According to RPBE ΔSCF on r2SCAN+rVV10 geometries, an N atom (in C12H30MoN4; bonded to 2 C and Mo) of reacted Mo(NtBu)2(NMe2)2 (split into C10H24MoN3 (on W) and C2H6N (on W)) on bare W(110) (coverage 0.67 per nm²) (remark: its lab check passed, but had no case like this; other products may be lower) has an E_B(N 1s) (E_F = 0, calibrated to one experimental line) of 397.81 eV.
At the HSE06 ΔSCF on r2SCAN+rVV10 geometries level, an N atom (bonded to 2 H and N, and to Ge of the surface) of intact adsorbed N2H4 on bare Ge(100) p(2×2) surface with tilted dimers (adsorbate coverage of 0.78 per nm²) shows a N 1s core-level binding energy (CLBE, from the surface's pre-adsorption vacuum level, aligned to one measured peak) of 406.47 eV.